First-principles data

crystal & symmetry & system & theory & remark & result & experimental value \\
\hline
As$_6$Ga$_7$P & Cm, monoclinic & neutral vacant Ga site (site 6 of 7), 42-atom cell & HSE06 & doubtful: the cells may be in different spin or electronic states, so their differences needn't come from the stated change & computed maximum gap around the Fermi energy 1.139 eV & - \\
CdTe & Pnma & - & sX-LDA & - & computed band gap 1.3 eV & CdTe (F-43m): band gap = 1.45 eV (298 K) \\
HfO$_6$Pb$_2$Zr & R$\bar{3}$, rhombohedral & - & HSE06 & - & photon energy at which the absorption coefficient reaches 10 μm⁻¹ 4.400 eV; reflectivity R(λ = 589 nm) 15.88 %; refractive index at 589 nm 2.325; imaginary refractive index (589 nm) 0.000; refractive index at 193 nm 3.028; imaginary refractive index (193 nm) 1.506 & - \\
orthorhombic LaO$_4$Ta & - & In-for-Ta substitution, 1 in 4 & PBEsol & - & substitution energy E$_{sub}$ 9.2 eV & - \\
CuInCl4 & I-4 & - & PBEsol & - & E$_{form}$ -0.9 eV atom⁻¹ & - \\
VPd2 & Immm & (100) surface, 12.1 Å film & r²SCAN & - & E$_{vac}$ − E$_F$ 4.3 eV & - \\
Ga$_3$La & P6$_3$/mmc, hexagonal & neutral La antisite on the Ga site, 24-atom cell & r²SCAN & - & density of states N(E) averaged over approximately E$_F$ ± 0.4 eV 0.382 states/eV per atom & - \\
Ge$_2$Ni$_2$Si$_2$TiV & Fmmm, orthorhombic & - & MACE-MPA-0 (machine-learned potential) & doubtful: it relaxed to a cell whose proportions differ from the given one's by over 8% & V/N 13 Å^3/atom & - \\
yttrium tin carbide (Y$_2$SnC) & #166 & - & PBEsol & - & density of states N(E) averaged over approximately E$_F$ ± 0.4 eV 0.364 states/eV per atom & - \\
InAl3P3As & Pm & - & GFN1-xTB (tight binding) & - & Debye temperature from elastic constants 345.5 K & - \\
NiSe & R$\bar{3}$m, rhombohedral & 2D form, 1 layer & LDA & - & E$_{vac}$ − E$_F$ 4.7 eV & - \\
Rh4Pt5 & I4/mmm & - & r²SCAN & - & E$_{form}$ 0.0 eV atom⁻¹ & - \\
CaNi$_4$Sb$_2$ (101) surface & I4/mcm, tetragonal & 13.5 Å film & r2SCAN+rVV10 & - & E$_{vac}$ − E$_F$ 4.0 eV & - \\
CoRu$_3$ & P$\bar{6}$m2, hexagonal & neutral C at an interstitial site, 36-atom cell & HSE06 & doubtful: the cells may be in different spin or electronic states, so their differences needn't come from the stated change & density of states N(E) averaged over approximately E$_F$ ± 0.4 eV 0.549 states/eV per atom; spin polarization near the Fermi level -5.27 %; net magnetic moment of the simulation cell (spin only) 17.98 μB; max. atomic spin moment m$_s$ 2.287 μB & - \\
O$_3$PbSi & P2/c, monoclinic & neutral vacant Pb site (site 1 of 3), 60-atom cell, from the pure elements & PBEsol & - & energy of formation 4.5 eV & - \\
α-O$_8$V$_2$Zn$_3$ & - & As-for-Zn substitution (site 1 of 2), 1 in 6 & r2SCAN+D3(BJ) & - & net magnetic moment of the simulation cell (spin only) 1 μB; max. atomic spin moment m$_s$ 0.743 μB & - \\
AlGa$_5$Y & P4/mmm, tetragonal & neutral Ga self-interstitial, 28-atom cell, from the pure elements & MACE-MPA-0 (machine-learned potential) & - & energy of formation -0.2 eV & - \\
N$_2$ScY (110) surface & I4$_1$/amd, tetragonal & 13.3 Å film & r²SCAN & - & ionization energy 3.2 eV & - \\
1T-NbS$_2$ & P$\bar{3}$m1, trigonal & vanadium-for-Nb substitution, 1 in 9 & HSE06+D3(BJ) & - & density of states N(E) averaged over approximately E$_F$ ± 0.4 eV 0.342 states/eV per atom; spin polarization near the Fermi level -1.26 %; max. atomic spin moment m$_s$ 2.015 μB & - \\
Fe$_5$Ge$_3$ & Im$\bar{3}$m, cubic & - & LDA (VWN) & - & density of states N(E) averaged over approximately E$_F$ ± 0.4 eV 0.851 states/eV per atom; spin polarization near the Fermi level 11.52 %; max. atomic spin moment m$_s$ 2.427 μB & Fe5Ge3 (B8_2, P63/mmc): ordered moment = 1.3 μB (for Fe, 0 K, 2a site) \\
Hg$_2$S$_3$Zn & C2, monoclinic & Ga-for-Hg substitution, 12.5% Ga & r²SCAN & - & net magnetic moment of the simulation cell (spin only) 0.977 μB; max. atomic spin moment m$_s$ 0.173 μB & - \\
C$_6$NbSi$_2$VW$_2$ & Cm, monoclinic & - & PET-OMAD-S (machine-learned potential) & - & bulk modulus K 217 GPa & - \\
CuGe2P3 & Imm2 & - & r2SCAN+rVV10 & - & V/N 19 Å^3/atom & - \\
BaGe$_2$PbRh & Fmm2, orthorhombic & - & HSE06 & - & computed band gap 0.0 eV & - \\
AlO$_6$ScY$_2$ (010) surface & P2$_1$/c, monoclinic & 8.3 Å film & PBEsol & - & ionization energy 6.1 eV & - \\
ordered Cs$_{0.5}$Rb$_{0.5}$Au (110) surface & Amm2, orthorhombic & 12.1 Å film & PBEsol & - & ionization energy 2.8 eV & - \\
Al$_2$In$_2$PSb$_3$ & P1, triclinic & Si-for-Sb substitution (site 1 of 3), 1 in 12 & LDA & - & substitution energy E$_{sub}$ 1.2 eV & - \\
Al$_3$Hf$_2$Rh & R$\bar{3}$m, rhombohedral & neutral vacant Al site, 24-atom cell, from the pure elements & PBEsol & - & energy of formation 2.7 eV & - \\
Mo$_2$Ta$_2$W$_3$ (0001) surface & R$\bar{3}$m, rhombohedral & 12.9 Å film & MS1 & - & E$_{vac}$ − E$_F$ 4.0 eV & - \\
GeIO$_6$Rb (11$\bar{2}$0) surface & P312, trigonal & 7.6 Å film & r²SCAN & - & EA 5.3 eV & - \\
InO$_4$P & I4$_1$/amd, tetragonal & neutral vacant P site, 36-atom cell, from the pure elements & HSE06 & doubtful: it includes the strain energy of another functional's geometry & energy of formation 12.9 eV & - \\
N$_2$Pt (001) surface & Pa$\bar{3}$, cubic & 4.8 Å film & PBEsol & doubtful: the cell's symmetry or starting geometry may have kept it from a lower structure & EA 5.1 eV & - \\